Simulation summary

Within r2SCAN+U, V<sub>2</sub>Mn<sub>2</sub>O<sub>7</sub> (#43) (remark: the magnetic order is undecided) is found to have a net magnetization of 0.91 μB per atom.

PbTa<sub>2</sub>Se (#129) was studied in r2SCAN, where its net magnetization equals 0.00 μB per atom.

TaTiF<sub>7</sub> (#4) was studied in r2SCAN+U+rVV10, where its net magnetization equals 0.00 μB per atom.

Sb (#64) was studied in r2SCAN+D4, where its net magnetization equals 0.00 μB per atom.

ordered W<sub>0.5</sub>Mo<sub>0.5</sub>S<sub>4</sub> (#1) was studied in r2SCAN+rVV10, where its net magnetization equals 0.00 μB per atom.

Within r2SCAN+rVV10, BiInWSe5 (Pca21) (remark: the magnetic order is undecided) is found to have a net magnetization of 0.25 μB per atom.

Ti<sub>4</sub>Pd<sub>3</sub>CaO<sub>12</sub> (#204) was studied in r2SCAN, where its net magnetization equals 0.00 μB per atom.

Within PBEsol, Al<sub>2</sub>Mn<sub>2</sub>C<sub>3</sub> (#166) is found to have a net magnetization of 0.00 μB per atom.

Within r2SCAN+rVV10, GeO (#29) is found to have a net magnetization of 0.00 μB per atom.

PtNiGeO<sub>5</sub> (#9) was studied in r2SCAN+U (remark: the magnetic order is undecided), where its net magnetization equals 0.00 μB per atom.

Sc<sub>2</sub>FeCuO<sub>6</sub> (#73) was studied in r2SCAN+U, where its net magnetization equals 0.00 μB per atom.

Within r2SCAN, BeV<sub>4</sub>B<sub>4</sub> (#139) is found to have a net magnetization of 0.00 μB per atom.

Al<sub>2</sub>CuMn (#123) was studied in r2SCAN (remark: the magnetic order is undecided), where its net magnetization equals 0.74 μB per atom.

PtCs<sub>2</sub> (#164) was studied in r2SCAN, where its net magnetization equals 0.00 μB per atom.

Within r2SCAN+U, LiNbO3-type SnMnO<sub>3</sub> is found to have a net magnetization of 0.00 μB per atom.

Within r2SCAN, Co2Zr2TaN5 (Pc) is found to have a net magnetization of 0.00 μB per atom.

Within r2SCAN, TiTa2Fe2GeC3 (P4/mmm) is found to have a net magnetization of 0.00 μB per atom.

AgGeSb2 (I-42d) was studied in r2SCAN, where its net magnetization equals 0.00 μB per atom.

ζ-Fe2N-type V<sub>2</sub>C was studied in r2SCAN, where its net magnetization equals 0.00 μB per atom.

Within r2SCAN, Fe<sub>2</sub>Mn<sub>2</sub>Ni<sub>2</sub>Zn<sub>2</sub>Sm<sub>4</sub>Ba<sub>4</sub>O<sub>21</sub> (#115) (remark: 4f moments left out) is found to have a net magnetization of 0.00 μB per atom.

Within r2SCAN, AgRuV<sub>2</sub> (#123) (remark: the magnetic order is undecided) is found to have a net magnetization of 0.42 μB per atom.

Within r2SCAN, MoPt<sub>2</sub>O<sub>7</sub> (#14) is found to have a net magnetization of 0.00 μB per atom.

C<sub>5</sub>H<sub>4</sub> (#121) was studied in r2SCAN+rVV10, where its net magnetization equals 0.00 μB per atom.

Within r2SCAN, MnTi<sub>6</sub>Ge (#12) is found to have a net magnetization of 0.00 μB per atom.

Within r2SCAN, Mg3CoU2Ru3SbO20 (Cmm2) (remark: the magnetic order is undecided) is found to have a net magnetization of 0.07 μB per atom.

MnBaO<sub>2</sub> (#122) was studied in r2SCAN, where its net magnetization equals 0.00 μB per atom.

Within r2SCAN, InGa3O6 (P-3m1) is found to have a net magnetization of 0.00 μB per atom.

MnFeSnSe3 (R3m) was studied in r2SCAN+rVV10 (remark: the magnetic order is undecided), where its net magnetization equals 0.00 μB per atom.

Within r2SCAN, Ba<sub>2</sub>Cl<sub>3</sub>F<sub>13</sub> (#1) is found to have a net magnetization of 0.00 μB per atom.

Within r2SCAN, A15 Nb<sub>3</sub>Te is found to have a net magnetization of 0.00 μB per atom.

Within r2SCAN, α-SnSe (Pnma) is found to have a net magnetization of 0.00 μB per atom.

AlCo<sub>2</sub>LaO<sub>5</sub> (#85) was studied in r2SCAN+U, where its net magnetization equals 0.00 μB per atom.